Computed values

compound; space group; case; method; remark; heat of solution from its element [eV]; change of volume [Å³ per solute atom]
Hf (hafnium metal); P6/mmm; dilute Si solute; r²SCAN; it replaces Hf; -0.69; -7.3